Calculated properties

HSE06 run on Zr6C2N, (101) film, about 10 Å thick ({301} on the underlying tetragonal axes), with Si for the outermost C (remark: doubtful: this k-mesh is coarse for a metal) finished: work function Φ = 4.8 eV
r2SCAN run on Mo2O3 (molybdenum(III) oxide), (10-11) film, roughly 10 Å in thickness, outermost O sites occupied by S finished: work function Φ = 5.5 eV
r2SCAN run on Ba4PtAg2 [#12], (110) surface plane, 4.5 Å slab finished: work function Φ = 2.3 eV
BEEF-vdW run on BaAu4As2, (100) film, about 12 Å thick, orientation given in the ordered crystal's axes, with mercury in place of the outermost gold finished: work function Φ = 4.5 eV
r2SCAN+SOC run on PdTeSe [#11], (010) surface plane, 11.7 Å slab finished: work function Φ = 5.1 eV
BEEF-vdW run on YCu4 [I4/mmm], (001) surface, 8.9 Å film finished: work function Φ = 3.6 eV
r2SCAN run on Ti2As, (001) film, roughly 14 Å in thickness, outermost Ti sites occupied by V finished: work function Φ = 3.5 eV
rev-vdW-DF2 run on Hf3Si2 [P4/mbm], (101) surface, 8.0 Å film finished: work function Φ = 4.0 eV
LDA run on Ti2Rh3, (001) film, roughly 8 Å in thickness, outermost Rh sites occupied by Ni finished: work function Φ = 5.3 eV
r2SCAN run on Ni4Cu3Al [#139], (100) surface plane, 3.6 Å slab finished: work function Φ = 4.9 eV
vdW-DF-C09 run on Ca2NiC2 [#164], (010) surface plane, 8.9 Å slab finished: work function Φ = 2.0 eV
HISS run on La2YNi2B2N3 [#139], (100) surface plane, 7.3 Å slab finished: work function Φ = 2.7 eV
PBEsol run on YCu3Ga2 [#194], (10-10) surface plane, 3.5 Å slab finished: work function Φ = 4.1 eV
r2SCAN+SOC run on Nb2Ru [#164], (10-10) surface plane, 7.8 Å slab finished: work function Φ = 3.9 eV
PBEsol run on ordered Sn0.25Ge0.75 [#44], (010) surface plane, 6.8 Å thick hydrogen-passivated film finished: work function Φ = 4.4 eV
PBEsol run on Sr6Pt2Au [P-31m], (11-20) surface, 7.4 Å film finished: work function Φ = 2.6 eV
WC run on NaAlP2Se6, neutral Al vacancy in a sheet, 40-atom host supercell (remark: doubtful) finished: work function Φ = 6.0 eV
r2SCAN run on Mn5Fe2Ni3 [#123], (110) surface plane, 8.0 Å slab finished: work function Φ = 4.4 eV
PBEsol run on ZrGa2Al3, (001) film, ca. 12 Å thick, in the ordered crystal's own setting finished: work function Φ = 4.1 eV
SG4 run on ZrRh8Sb2 [#71], (001) surface plane, 12.1 Å slab finished: work function Φ = 4.7 eV
r2SCAN+rVV10 run on TiNiSi2 [#129], (101) surface plane, 9.8 Å slab finished: work function Φ = 4.9 eV
LDA run on Au3AgSn3 [#148], (10-11) surface plane, 12.9 Å slab finished: work function Φ = 4.5 eV
mBEEF run on LaYSeS [#160], (11-20) surface plane, 12.1 Å slab finished: work function Φ = 2.5 eV
HISS run on Y3NiIn2Ga3 [#189], (10-10) surface plane, 12.3 Å slab finished: work function Φ = 3.6 eV
HSE06 run on V3Ru [#63], (001) surface plane, 6.3 Å slab finished: work function Φ = 4.8 eV
HSE06 run on Ti3In, (001) film, film thickness ca. 10 Å, Miller–Bravais indices {10-10} in the underlying hexagonal lattice finished: work function Φ = 4.2 eV
PBEsol run on CeRh2B2C [#139], (100) surface plane, 3.8 Å slab finished: work function Φ = 4.2 eV
PBEsol run on Ag2In5Sn [#8], (010) surface plane, 4.8 Å slab finished: work function Φ = 4.1 eV
PBEsol run on In5Sn [#155], (10-10) surface plane, 9.9 Å slab finished: work function Φ = 4.0 eV
r2SCAN+rVV10 run on HfNiAuAl [P-3m1], (10-10) surface, 7.3 Å film finished: work function Φ = 4.2 eV
PBEsol run on CaAuAl2 [#63], (001) surface plane, 14.0 Å slab finished: work function Φ = 4.1 eV
r2SCAN run on Ba3Ge4 [Immm], (010) surface, 12.4 Å film finished: work function Φ = 3.3 eV